[r2SCAN+rVV10] polar orthorhombic (Pca21) Hf0.75Zr0.25O2 with Ca on 3.12% of the cation sites and compensating vacancies on 1.56% of the O sites, stress-free, one quasi-random Hf23Zr8CaO63 cell, single domain, axis 1 the long one and 3 along the polarization as counted from fluorite (remark: not checked against measurements): stiffness coefficient C44 = 91 GPa, stiffness coefficient C55 = 88 GPa, stiffness coefficient C66 = 124 GPa
[optB86b-vdW on r2SCAN geometries] cubic zirconium nitride (Fm3̄m), lanthanum substituting for zirconium (remark: not checked against measurements): La impurity formation energy, referenced to bulk La and bulk Zr = 2.05 eV
[r²SCAN] HfO2 (Pca21), W on Hf's site, net spin 0 μB at charge +2 and 1 μB at charge +1 (remark: such barriers missed their lab check, and real ones can be far lower): classical electron capture barrier at charge +2 from the configuration coordinate diagram = 0.92 eV, electron capture barrier from Marcus theory (initial charge state +2) = 0.77 eV, classical hole-capture energy barrier from the crossing of the configuration-coordinate curves, initial charge +1 = 0.71 eV, Marcus barrier for hole capture in charge state +1 = 0.63 eV
[rev-vdW-DF2] amorphous SiO₂ surface model (OH coverage = 4.1 nm⁻²), band of the Hf-N stretch of N bonded to two C and Hf (one mode per cell) at the reacting site after the step (O)2Hf(NEtMe)2* + H2O → (O)2Hf(NEtMe)(OH)* + HNEtMe (earlier: Hf(NEtMe)4 binds at O-H and loses NEtMe as HNEtMe, then the grafted group loses NEtMe as HNEtMe to another O-H), cell area 1.5 nm² (remark: one small patch, and a learned potential made the glass; the product may have lower forms): avg. bond length (stretching bonds) = 2.007 Å
[r2SCAN+rVV10 on rescaled rev-vdW-DF2 geometries] ZrSi₂(021) slab with one Sn atom substituted at the Zr site 4.3 Å below its Si-terminated surface, c shortest, b longest axis (c < a < b) (remark: the same calculation in rev-vdW-DF2 missed its lab check on pure metals): Sn-for-Zr substitution energy vs. α-Sn(s) and Zr(s) = 5.62 eV
[RPBE//rev-vdW-DF2] ligand dissociation Al(CH₃CH(CH₂)CH₃)2Cl(ad) → Al(CH₃CH(CH₂)CH₃)Cl(ad) + CH₃CH(CH₂)CH₃(ad) on NiAl(100) (Al-terminated): activation barrier relative to the adsorbed reactant = 0.27 eV, apparent activation energy relative to the gas-phase reactant = -0.45 eV
[HSE] rhombohedral lithium niobate (R3c), erbium substituting for lithium (remark: the host's gap is unsure; 4f levels left out): trap level E_t − E_v (+2/+1) = 4.50 eV, trap depth E_c − E_t (+2/+1) = 0.63 eV
[harmonic transition-state theory on r2SCAN+rVV10//rev-vdW-DF2] SiH₂F₂(a) → SiHF₂(a) + H(a) on the Rh(211) facet (remark: the same calculation in rev-vdW-DF2 missed its lab check on barriers; it probably has a faster way to split; no saddle, as the path falls straight to the products; the slab's lower magnetic state isn't used; a reactant or product has no intact minimum; further bonds break past the saddle): log10 of the reverse rate constant in s⁻¹ at 300 °C, per site at unit coverages = 13.1